Computed values

According to PBEsol on HSE06 geometries, N on O's site next to Ti on In's site in bixbyite In2O3 (Ia-3) (charge +3, spin 1/2, on the In site with 6 O at a mean 2.19 Å, about C1 symmetry, nucleus: In with 5 O at 2.10 to 2.16 Å, 3.53 Å from the atom with the most spin) has a ¹¹⁵In nuclear quadrupole coupling constant of 227 MHz and a Voronoi spin population of the atom of 0.005 electrons.